Ni3GeSi2, film, in (001) orientation,, approximately 8 Å in thickness, {101}-oriented in the parent tetragonal frame, palladium in place of the outermost nickel by r²SCAN → density of states within about 0.2 eV of the Fermi level 0.421 states/eV per atom
FeCo4Ni4 (I4/mmm), (001) surface, 6.9 Å film by PBEsol → surface energy 2.85 J/m2
FeNi5Pt8In2 (Fmmm) by MACE-MPA-0 (machine-learned potential) → formation energy -0.21 eV/atom
Rb2MgClBr3(100) slab (Immm), thickness t = 10.0 Å by r2SCAN+D3(BJ) → electron affinity 1.53 eV
ordered Sc2Hf0.5Ti0.5O5 (Cm), neutral missing oxygen atom (V_O) (site 5 of 10), 48-atom cell, chemical potentials of the pure elements by r²SCAN → formation energy 6.91 eV
Al2B4N5As (R3), zinc on the aluminum site (Zn_Al) (site 2 of 2), 1 of 8 replaced by r2SCAN+D3(BJ) (remark: doubtful: it includes the strain energy of another functional's geometry) → substitution energy 3.49 eV
LuAgTe2(100) slab (P-421m), thickness t = 10.3 Å by AM05 → computed band gap 0.70 eV
Mg4La3Sc (P4/mmm), neutral missing magnesium atom (V_Mg) (9-fold site), 32-atom cell, chemical potentials of the pure elements by MS-B86bl (remark: doubtful: it includes the strain energy of another functional's geometry) → formation energy 1.48 eV
TiSnTe4 (Cmc21) by PET-OMAD-S (machine-learned potential) (remark: doubtful: it includes the strain energy of another functional's geometry) → formation energy -0.40 eV/atom
Ba2Sr3InGa5 (P-6m2), yttrium on the strontium site (Y_Sr) (14-fold site), 1 of 12 replaced by PET-MAD-S 1.6 (machine-learned potential) → substitution energy 0.03 eV
Ca5Ag(110) slab (P4/mmm), thickness t = 10.7 Å by HISS+SOC → computed band gap 0.00 eV
Ta3W4Cr (P4/mmm), molybdenum on the tungsten site (Mo_W) (14-fold site), 1 of 16 replaced by SCAN+rVV10 → density of states within about 0.4 eV of the Fermi level 0.534 states/eV per atom